{"formula": "Ta-Cu-Al compound TaCu3Al2", "sg": "P4/mmm", "xc": "GGA-PBEsol", "bulk elastic modulus [GPa]": 158}
{"formula": "α-Pt2Si", "case": "(100) in-plane biaxial strain of +2.4%", "xc": "WC", "density of electronic states g(E) within roughly 0.2 eV on either side of the Fermi level [states/eV per atom]": 0.250, "avg. Fermi velocity vF [10⁵ m/s]": 10.78}
{"formula": "V3AlC2", "sg": "P63/mmc", "xc": "r²SCAN", "length of lattice vector a [Å]": 2.903, "c-axis length [Å]": 17.87, "calculated density [g/cm³]": 5.191, "nearest-neighbor distance averaged over all atoms [Å]": 2.130}
{"formula": "MoCuNi2", "sg": "I-4m2", "xc": "WC", "density of electronic states g(E) within roughly 0.2 eV on either side of the Fermi level [states/eV per atom]": 1.036, "avg. Fermi velocity vF [10⁵ m/s]": 2.169}